Computed values

When the reaction MoO2Cl2 → MoO2Cl* + Cl* (dissociative adsorption) on bare Ge(100) with asymmetric dimers in a p(2×2) arrangement (1.28 nm² surface cell) is calculated with HSE06-D3(BJ)//r2SCAN+rVV10 (remark: r2SCAN+rVV10 missed its lab check on barriers), the activation energy from the adsorbed state is 0.24 eV, the transition-state energy relative to the separated reactants is -1.41 eV and the reverse activation energy is 0.68 eV.